optB88-vdW//rev-vdW-DF2 run on the reaction RuCl2(CO)3* + Si* → RuCl(CO)3* + SiCl* on Ru(0001) (remark: this method puts whole depositions too far uphill) finished: reaction energy (each species adsorbed separately) = -0.48 eV